When Li3MnAl3O8 [No. 166] is calculated with the spin-polarised Bethe-Salpeter equation (on G0W0's levels from HSE06), the energy of the lowest d-d exciton by the Bethe-Salpeter equation is 3.55 eV. When CaTc(BO3)2 [No. 148] is calculated with the spin-polarised Bethe-Salpeter equation (on G0W0's levels from HSE06), the energy of the lowest d-d exciton by the Bethe-Salpeter equation is 3.45 eV. When Pb2TiVO6 [No. 99] is calculated with the spin-polarised Bethe-Salpeter equation (on G0W0's levels from HSE06), the energy of the lowest d-d exciton by the Bethe-Salpeter equation is 1.19 eV. We ran the spin-polarised Bethe-Salpeter equation (on G0W0's levels from HSE06) on Sr2AlOsF12 [No. 2] and found that its energy of the lowest d-d exciton by the Bethe-Salpeter equation is 4.18 eV.